| Crystal | System | Functional | Zinc-67 nuclear quadrupole coupling constant (NQCC) [MHz] | Nuclear quadrupole coupling asymmetry η | net unpaired spin inside the atomic Voronoi polyhedron [electrons] | PAW-sphere s spin population of the atom [electrons] | Nd↑ − Nd↓ in the atom's PAW sphere [electrons] |
|---|---|---|---|---|---|---|---|
| wurtzite ZnO | substitutional Na impurity at the Zn site next to a substitutional Cu impurity at the Zn site (Na_Zn–Cu_Zn), charge 0, spin 1, about Cs symmetry, nucleus: Zn with 4 O at 1.95 to 2.04 Å, 3.23 Å from the atom with the most spin, mean of 2 alike | hybrid DFT (HSE06) | 12.2 | 0.38 | 0.005 | -0.002 | 0.007 |